Simulation summary

HSE06 run on Cs2RuO2Cl4 (I4/mmm) finished: calculated E_g = 3.27 eV
r2SCAN run on TaSn2 (Fddd), (010) surface plane, film thickness 7.3 Å finished: ⟨d_NN⟩ = 2.810 Å, geometric slab thickness excluding atomic radii = 6.181 Å, minimum atomic pair distance r_min = 2.752 Å
HSE06+D3(BJ) run on TiPt3Se8 (P-3m1), point defect V(Se)^0 (site 2 of 4), calculated in a cell of 36 atoms (remark: doubtful: the average over energy may be far from the value at the Fermi level itself, and can even change the other way) finished: average DOS within approximately ±0.4 eV of the Fermi level = 0.198 states/eV per atom
MS-PBEl run on Pt7Pd2 (P-31m), (0001) surface plane, film thickness 20.3 Å finished: workfunction = 5.66 eV
r²SCAN+rVV10 run on orthorhombic Ca3Mn2O7 (Cmc2_1), point defect Cr(Mn), on 1 of 8 sublattice sites (remark: not the ground state) finished: total spin moment per cell = 23 μ_B, maximum local spin moment = 2.582 μ_B
TASK run on LiMgN (F-43m), (110) surface, 7.0 Å film finished: ionization potential (IP) = 3.83 eV
TM run on AgCNS (Pnnm), point defect Se(N), on 1 of 8 sublattice sites finished: total spin moment per cell = 1 μ_B, maximum local spin moment = 0.324 μ_B
PBEsol run on In4Ga4As7Sb (Pm), point defect Pb(In) (site 4 of 4), on 1 of 8 sublattice sites finished: energy of substitution = 1.13 eV